## bare AlN(10-10), surface Al atom (bonded to 3 N, and to Cl of the adsorbate; level with the adsorbate-free surface's top heavy atom; Al-N 1.88 to 1.94 Å, Al-adsorbate Cl 2.33 Å; one of 2 alike) beside the adsorbed product of the step TiCl4 → TiCl3* + Cl*, coverage 1.08 per nm²
PBEsol ΔSCF on r2SCAN+rVV10 geometries results
remark: its lab check passed, but had no case like this; the product may have lower forms
core-level Al 2p3/2 binding-energy shift (relative to the substrate's own line): 1.23 eV

## bare α-Al2O3(1-102), surface Al atom (bonded to 5 O, and to S of the adsorbate; level with the adsorbate-free surface's top heavy atom) beside reacted EtSH (split into C2H5S (on Al) and H (on O)), coverage 0.82 per nm²
PBEsol ΔSCF on r2SCAN+rVV10 geometries results
remark: its lab check passed, but had no case like this; other products may be lower
core-level Al 2p3/2 binding-energy shift (relative to the substrate's own line): -0.23 eV